Simulation summary

r2SCAN with semicore states gives an O atom (bonded to 1 In and 2 Zn at 1.86 to 1.97 Å) in amorphous oxide with a metal composition of In:Ga:Zn = 1:1:4 (defect-free, quenched sample 1) (remark: such values missed their lab check; a learned potential made the glass) a ¹⁷O quadrupole coupling constant (C_Q) of 4.42 MHz.

RPBE on rescaled r2SCAN geometries predicts that F bound to the Si vacancy in cubic Mo3Si [Pm-3n, No. 223] (F next to 5 Mo) (remark: not checked against measurements) has an interstitial F–vacancy binding energy without zero-point correction (positive = attractive) of 3.07 eV and an energy released when the vacancy captures an interstitial F atom (positive if exothermic, with r²SCAN zero-point correction) of 3.09 eV.